1. Y2Ni6AlTl3 (C2/m): LDA (remark: doubtful: it includes the strain energy of another functional's geometry) energy of mixing from YNi3Al2 and YNi3Tl2 in the Cmmm structure 1.088 meV/atom